KBa7Sc4Nb4O24 (310) [P-43m, cubic] by GGA-PBEsol -> surface energy 1.2 J/m²
lead selenate (001) [I41/a, tetragonal] by r²SCAN -> surface energy 0.3 J/m²
MgWN2 [R3m] by HSE -> calculated least direct gap 2.53 eV
RbCa2Au4 (114) [Immm, orthorhombic] by r²SCAN -> work function 2.7 eV
Sr2SnTe4 [Ama2, orthorhombic] by r²SCAN+rVV10 -> volume 37 Å³ per atom
BaSb2Te4 [Cmcm, orthorhombic], neutral Sb vacancy (V(Sb)) by r²SCAN+rVV10 -> change of the net moment by a vacancy 0.00 μB
TiV4O12 [P213] by r²SCAN+U -> shear modulus 35 GPa, Young's modulus 89 GPa
BeSi3As2 [I-4m2, tetragonal] by HSE06 with spin-orbit coupling -> calculated band gap 1.1 eV
Sc2AsS [P4/nmm, tetragonal] by r²SCAN -> density 4.27 g/cm³, energy above competing phases 18 meV/atom, cohesive energy 5.33 eV/atom, states at Fermi level 0.36 per eV per atom
KTi2O2N [P63/mmc, hexagonal] by r²SCAN -> net magnetic moment 0.0 μB per atom
KSr3Cu3Si5 [P3m1, trigonal] by r²SCAN+rVV10 -> shear modulus 21 GPa, Young's modulus 57 GPa
Ba2CeThO6 (010) [P21/c, monoclinic] by r²SCAN -> surface energy 0.9 J/m²
thallium indium diselenide [I-42d, tetragonal] by r²SCAN+rVV10 -> density 6.50 g/cm³, energy above competing phases 70 meV/atom, cohesive energy 3.20 eV/atom [expt.: TlInSe2 (tetragonal, I4/mcm): density 7.18 g/cm³ (single crystal, 293 K)]
Rb2Ga2O(BO3)2 [P21/c, monoclinic] by G0W0 with spin-orbit coupling -> calculated band gap 7.1 eV
LaHfSb [I4/mmm, tetragonal] by r²SCAN -> density 8.70 g/cm³, energy above competing phases 191 meV/atom, cohesive energy 5.11 eV/atom, states at Fermi level 0.76 per eV per atom
AuCu3-type lanthanum tristannide by r²SCAN -> density 7.41 g/cm³, energy above competing phases 4 meV/atom, states at Fermi level 0.70 per eV per atom